Calculated properties

| Crystal | Symmetry | System | Theory | Remark | Result |
|---|---|---|---|---|---|
| orthorhombic MgPb2Sn2Te5 | No. 44 | - | DFT (PBEsol) | without LO-TO splitting | highest optical phonon frequency at Γ 184 1/cm |
| monoclinic KGaSe2 | No. 15 | +2.4% biaxial strain in the (001) plane | r2SCAN meta-GGA | - | unit cell dimension a 8.642 Å; lattice parameter b 10.97 Å; unit cell dimension c 6.289 Å; D_calc 3.512 g/cm³; mean NN distance 2.647 Å; distance from potassium to the closest atom in its first coordination shell 3.312 Å |
| trigonal Sc2InN3 | No. 164 | -1.2% biaxial strain in the (0001) plane | HSE06 hybrid DFT | - | calculated band gap Eg 2.0 eV |
| Ag2CdSiTe4 | I-42m | - | MACE-MPA-0 (machine-learned potential) | - | stiffness matrix element C44 16.47 GPa; Poisson's ratio νH in the Hill approximation 0.351; vL (polycrystal) 3.122 km/s; speed of sound (shear waves, polycrystal) 1.494 km/s; Debye temperature ΘD from the average sound velocity 156.4 K |
| monoclinic MgZn2CdS2Se2 | No. 6 | - | HSE06 hybrid DFT | - | formation energy from the elements -1.0 eV/atom |
| rhombohedral NaAgPbSnCl6 | No. 146 | - | N12-SX | - | calculated band gap Eg 4.2 eV |
| orthorhombic Ag2GeTe2O | No. 36 | - | HSEsol | - | calculated band gap Eg 0.5 eV |
| hexagonal Pt5Cu | No. 189 | - | EAM (force field) | - | isotropic shear modulus μ (Hill approximation) 62.49 GPa; E_VRH 173.0 GPa; stiffness matrix element C11 384.7 GPa; stiffness matrix element C12 237.0 GPa; stiffness matrix element C13 182.7 GPa; stiffness matrix element C33 302.5 GPa |
| LaRu2SiAs | I4mm | -0.5% biaxial strain in the (001) plane | PET-MAD-S 1.6 (machine-learned potential) | without LO-TO splitting | highest optical phonon frequency at Γ 333 1/cm |
| orthorhombic PdNiAuIn | No. 47 | -3% biaxial strain in the (001) plane | WC | - | density of states N(E) averaged over approximately EF ± 0.2 eV 0.297 states/eV per atom |
| orthorhombic Hf2PdSi2 | No. 71 | - | r2SCAN meta-GGA | without LO-TO splitting | highest optical phonon frequency at Γ 461 1/cm |
| NaHg2GaS4 | I-42m | - | r2SCAN meta-GGA | - | V/N 24 A^3/atom |